RhPd2Pt3 in P4/mmm was studied in r2SCAN, where its atomic volume equals 14.9 Å³/atom.
Within r2SCAN, SmRh₆Ge₄ in No. 187 is found to have an atomic volume of 15.5 Å³/atom.
KCoFe₂Br₈ in No. 1 was studied in r²SCAN+U+rVV10, where its atomic volume equals 30.2 Å³/atom.
Zr₂TiN in No. 71 was studied in r2SCAN, where its atomic volume equals 16.9 Å³/atom.
Cu13CrSi3S16 in P-43n was studied in r2SCAN, where its atomic volume equals 17.1 Å³/atom.
Within r²SCAN+rVV10, NH₄HgCl₂ in No. 8 is found to have an atomic volume of 17.4 Å³/atom.
LaNi2PN in Cmcm was studied in r2SCAN, where its atomic volume equals 13.7 Å³/atom.
Within r2SCAN, TlPa(BO₃)₂ in No. 15 is found to have an atomic volume of 14.9 Å³/atom.